First-principles data

Compound & Symmetry & System & Theory & Result & measured \\
\hline
BaCaTiO$_4$ (barium calcium titanium oxide) & I4mm & +1.6% (100) biaxial strain & rigid-ion Morse (force field) & elastic strain energy 3.743 meV per atom; half-trace of the in-plane stress tensor (compression negative) 2.564 GPa & - \\
Ba$_3$VF$_{10}$ (barium vanadium fluoride) & Cmcm & - & DFT-r2SCAN & calculated gap between occupied and unoccupied bands at the sampled k-points (may overestimate the band gap, reported as 0 below 0.1 eV) 1.38 eV & - \\
LaSbN$_2$I$_2$ & Pmm2 & - & vdW-DF & mean atomic volume 31.1 A^3/atom & - \\
Rb4GaVF12 & P-3m1 & +1.5% uniaxial strain along [0001] & DFT-PBEsol & elastic strain energy 0.110 meV per atom; stress along the uniaxial loading direction (positive for tension) 0.173 GPa & - \\
GaAlO3 & R3 & - & DFT-PBE & formation energy -2.35 eV per atom & - \\
SnSi$_3$C$_4$ & P3m1 & - & DFT-PBEsol & mean atomic volume 11.7 A^3/atom & - \\
Hf$_7$CN$_6$ & R$\bar{3}$m & +2% (0001) biaxial strain & DFT-r2SCAN & a 3.267 Å; c lattice constant 54.09 Å; ρ 13.40 g/cc; average nearest-neighbor distance 2.275 Å; d$_{min}$(Hf–first shell) 2.270 Å; first-shell Hf bond distance (max.) 2.330 Å & - \\
SiO2 & P6222 & -3.6% uniaxial strain along [1-100], other dimensions held & PW91 & calculated band gap E$_g$ 5.99 eV & unstrained SiO2 (amorphous, fused silica): band gap = 8.9 eV \\